Simulation summary

When an In atom (bonded to 4 O; to 5 O without the defect; 3.34 Å from the defect) at an O vacancy (charge +2; the missing O was bonded to 3 In; nearest metals In at 2.1 Å, In at 2.5 Å, In at 3.3 Å, In at 3.4 Å and In at 3.5 Å) in In₂O₃ in the amorphous state is calculated with HSE06 on r2SCAN geometries (remark: such values missed their lab check, which had only other elements; a learned potential made the glass; includes a lasting rearrangement of the glass), the nuclear quadrupole interaction constant C_Q(¹¹⁵In) is 214 MHz.

We ran r2SCAN on an In atom (bonded to 4 O; to 5 O without the defect; 2.42 Å from the defect) at an O vacancy (charge 0; the missing O was bonded to 1 In, 1 Ga and 2 Zn; nearest metals Zn at 1.7 Å, Ga at 1.8 Å, Zn at 2.3 Å, In at 2.4 Å and Zn at 2.9 Å) in amorphous InGaZnO₄ cooled from the melt at 3 K/ps (remark: such values missed their lab check, which had only other elements; a learned potential made the glass; the sign means little, as η is near 1) and found that its nuclear quadrupole interaction constant C_Q(¹¹⁵In) is 212 MHz and its electric field gradient asymmetry parameter is 0.97.

When an In atom (bonded to 5 O; to 6 O without the defect; 3.04 Å from the defect) at interstitial H (charge -1; as a hydroxyl; nearest metals Zn at 2.5 Å, Zn at 2.5 Å, In at 2.6 Å, In at 2.9 Å and In at 3.0 Å) in amorphous In-Ga-Zn oxide (In:Ga:Zn = 4:2:3) is calculated with r2SCAN (remark: such values missed their lab check, which had only other elements; a learned potential made the glass; it may ionize in a larger cell; metals trap two of the electrons, and in HSE06 such forms are almost never as stable as charge +1), the nuclear quadrupole interaction constant C_Q(¹¹⁵In) is -311 MHz and the electric field gradient asymmetry parameter is 0.80.